With r2SCAN+rVV10, we obtain for Pca2₁ ZrO2 with 6.25% La on cation sites, compensated by vacancies on 1.56% of O sites ((111) film at -1% biaxial strain, one quasi-random Zr30La2O63 cell) a mean Born dynamical charge of La of 4.33 e, a mean Born dynamical charge of Zr of 5.35 e and a mean Born dynamical charge of O of -2.69 e.

Calculations on P42/nmc-phase Hf0.5Zr0.5O2 whose cation sites are 6.25% La and whose O sites are 1.56% vacant, the vacancies compensating the dopant (clamped to the polar phase's (111) plane at +2% biaxial strain, in its own lowest orientation, one quasi-random Hf15Zr15La2O63 cell) with r2SCAN+rVV10 (remark: the tetragonal cell is distorted, and is tetragonal only on average) yield a mean Born dynamical charge of La of 4.27 e, a mean Born dynamical charge of Hf of 5.23 e, a mean Born dynamical charge of Zr of 5.31 e and a mean Born dynamical charge of O of -2.64 e.

Calculations on monoclinic (P21/c) ZrO2 with La on 6.25% of the cation sites and F on 3.12% of the anion sites (stress-free, one quasi-random Zr30La2O62F2 cell) with r2SCAN+rVV10 yield a mean Born dynamical charge of La of 4.34 e, a mean Born dynamical charge of Zr of 5.28 e, a mean Born dynamical charge of O of -2.64 e and a mean Born dynamical charge of F of -1.57 e.

With r2SCAN+rVV10, we obtain for Pca2₁ HfO2 with 6.25% La on cation sites, compensated by vacancies on 1.56% of O sites ((001) film at -2% biaxial strain, one quasi-random Hf30La2O63 cell) a mean Born dynamical charge of La of 4.33 e, a mean Born dynamical charge of Hf of 5.18 e and a mean Born dynamical charge of O of -2.61 e.